Formula	Case	Method	Remark	Result
reactant complex of the gas-phase reaction Mo(N(CH3)2)4 + C6H5OH → Mo(OC6H5)(N(CH3)2)3 + HN(CH3)2	singlet; second reactant: a molecular model of a phenolic hydroxyl; surface modeled: an oxidised carbon mask, or a resist	ωB97X-D3(BJ)	-	interatomic distance R(Mo-N) for the bond cleaved during the reaction 1.98 angstrom; Mayer bond order (MBO) of the Mo–N bond cleaved during the reaction 0.77; interatomic distance R(H-O) for the bond cleaved during the reaction 0.99 angstrom; Mayer bond order (MBO) of the H–O bond cleaved during the reaction 0.89; Mo–O separation for the bond created by the reaction 3.80 angstrom; Mo–O Mayer BO (bond made in the reaction) 0.00
intermediate of the gas-phase reaction Mo(N(CH3)2)4 + Si(NH2)4 → Mo(N(CH3)2)3(NH2) + Si(NH2)3(N(CH3)2)	singlet, with both the old and the new bonds; second reactant: a molecular model of an amino group; surface modeled: silicon nitride	ωB97X-D3(BJ)	spin-contaminated	interatomic distance R(Mo-N) for the bond cleaved during the reaction 2.25 angstrom; Mayer bond order (MBO) of the Mo–N bond cleaved during the reaction 0.37; interatomic distance R(Si-N) for the bond cleaved during the reaction 1.81 angstrom; Mayer bond order (MBO) of the Si–N bond cleaved during the reaction 0.94; Mo–N separation for the bond created by the reaction 2.31 angstrom; Mo–N Mayer BO (bond made in the reaction) 0.39